{"formula": "CdScBi intermetallic", "sg": "P4/nmm, tetragonal", "xc": "MACE-MPA-0 (machine-learned potential)", "enthalpy of formation [eV per atom]": -0.34}